Q: What does r2SCAN+rVV10 give for a shorted MFM stack of RuAl(110)/o-Hf0.5Zr0.5O2(001) (Pca21)/RuAl(110) (8 cation planes thick, ordered alloy, CsCl-type RuAl strained to fit the film, abrupt single-domain model, polarization counted from cubic fluorite, with 1/2 O removed for each outermost cation at its top interface, polarized away from the top interface, at the interface that the polarization points away from) (remark: not checked against measurements)?
A: The areal density of Zr(film)–Ru(electrode) contacts is 7.6 per nm², the shortest distance from a film zirconium atom to an electrode ruthenium atom is 2.56 angstrom, the average Zr(film)–Ru(electrode) bond length is 3.23 angstrom, the areal density of Hf(film)–Ru(electrode) contacts is 6.3 per nm², the shortest distance from a film hafnium atom to an electrode ruthenium atom is 2.59 angstrom and the average Hf(film)–Ru(electrode) bond length is 3.13 angstrom.